Simulation summary

1. amorphous In-Ga-Zn-O (In:Ga:Zn = 1:4:1), O atom (neighbours Ga at 1.86 Å (which has 5 O), Ga at 2.05 Å (5 O), In at 2.13 Å (5 O); 1.92 Å from the defect) at an O vacancy (charge +2; the missing O was bonded to 3 Ga; nearest metals Ga at 1.8 Å, Ga at 2.1 Å, Ga at 2.3 Å, In at 2.8 Å and Ga at 3.3 Å), spectral broadening 1 eV, measured ZnO peak used as the energy calibration standard: r2SCAN with a full core hole (remark: not checked against measurements; a learned potential made the glass; includes a lasting rearrangement of the glass) O K-edge σ_abs at peak 1 of 3 1.05 Mb, σ_peak (O K-edge, 2nd of 3 peaks) 0.66 Mb, O K-edge XAS peak height (absolute cross section, 3rd of 3 peaks) 0.43 Mb
2. SiGe (space group F-43m) doped with 7.3×10²⁰ cm⁻³ Mn occupying 3.12% of the Si sublattice, neutral dopants arranged periodically in an ordered alloy, fixed undoped r2SCAN cell, without spin-orbit interaction: LAK on r2SCAN geometries (remark: not checked against measurements; its carriers are neither clearly free nor bound; the valence band edge is ill-defined) ε̄_d(min) − EV of the Mn d level in the conduction band, minority spin 1.84 eV, bottom of the minority-spin Mn d level in the conduction band above the valence band edge 1.39 eV, top of the minority-spin Mn d-derived conduction-band states, measured from the valence band maximum 2.57 eV, occupancy of the minority-spin Mn d resonance in the conduction band 0.0 %, fraction on the manganese atom of the minority-spin Mn d level in the conduction band 48 %
3. BN (F-43m), C on N's site next to S on N's site, charge +1, spin 1/2, about Cs symmetry, nucleus: S with 4 B at 1.79 to 1.81 Å, part of the defect, 2.5 Å from the atom with the most spin: HSE06 ³³S nuclear quadrupole coupling constant -6.78 MHz, electric field gradient asymmetry parameter 0.09, ∫(ρ↑ − ρ↓) dV over the atom's Voronoi cell 0.088 electrons, s-orbital spin population in the atom's PAW sphere 0.007 electrons, local p-channel spin population (PAW-sphere projection) 0.072 electrons, d-orbital spin population in the atom's PAW sphere 0.005 electrons
4. platinum dialuminide (PtAl2) (Fm-3m, #225), fluorite phase, relaxed tensile test along [111], constant confining pressure of 4 GPa, σ and ε referenced to the hydrostatically compressed crystal: r2SCAN (remark: past the first instability in r2SCAN) transverse strain along [1-10] at 15% tensile strain -5.4 %, transverse strain along [1-10] at 17.5% tensile strain -6.2 %, transverse strain along [1-10] at 20% tensile strain -7.0 %, transverse strain along [1-10] at 22.5% tensile strain -7.6 %, transverse strain along [1-10] at 25% tensile strain -8.1 %, transverse strain along [1-10] at 27.5% tensile strain -8.6 %